First-principles data

one HF molecule on free-standing graphene with a four-atom hole (one C and its three neighbours) | HSE06-D3(BJ) on r2SCAN+rVV10 geometries (remark: r2SCAN+rVV10 missed its lab check on the few such cases measured) | adsorption energy (in its physisorption well, negative if bound): -0.164 eV
clean InP(111)A-2×2, reaction GaCH3(g) → GaCH3* (adsorption of a growth species), 1.80 nm² cell | RPBE//r2SCAN+rVV10 (remark: not checked against measurements) | adsorption energy (negative if bound): -1.48 eV